Calculated properties

tetragonal Ti2CuPd5 intermetallic (I4/mmm)
functional: HSE06
computed band gap: 0.00 eV

monoclinic RbAgSb2S4 (C2), in the RbKSb2S4 lattice
functional: PBEsol
remark: doubtful: a control may not isolate what it is meant to, or may not be quite as described
lowest optical phonon at the zone centre (negative if imaginary): -78.31 cm⁻¹